formula & symmetry & system & method & remark & segregation energy per As atom from the bulk to the relaxed fracture surface (negative for an embrittler) [eV] & relative shift of the relaxed separation work from the pure-crystal value [%] \\
\hline
Ir & Fm-3m & cleavage along a (111) plane doped with As at Ir sites, As coverage 3.91 atoms nm⁻² or 1 per 4 primitive 1×1 cells, no net cell charge, cleavage through a 2.22 Å interlayer gap & DFT-r2SCAN & this method missed its lab check & -1.84 & -22.8 \\